formula; space group; case; method; remark; result
silicon; -; V_{Si}-V_{Si} pair, overall spin moment 1 μB when the defect charge is -1, 0 μB when it is -2; DD-r²SCAN; "the spin is unsure; may be a broken-symmetry spin state; from an extrapolated curve; such barriers missed their lab check, and real ones can be far lower"; "classical activation energy for electron capture at charge -1, from the CC diagram 0.01 eV; classical hole-capture energy barrier from the crossing of the configuration-coordinate curves, initial charge -2 1.84 eV"
IGZO; P2/m; V_{Zn}-V_{O} pair, cation-ordered structure, O site coordinated by 2 Ga + 2 Zn, average distance 1.99 Å, total magnetic moment 0 μB for q = +2 and 1 μB for q = +1, metastable configuration for q = +1; HSE06 hybrid DFT; "one charge is never the lowest (negative U); from an extrapolated curve; such barriers missed their lab check, and real ones can be far lower"; "classical activation energy for electron capture at charge +2, from the CC diagram 0.26 eV; Marcus barrier for electron capture in charge state +2 0.28 eV; Marcus barrier for hole capture in charge state +1 0.53 eV"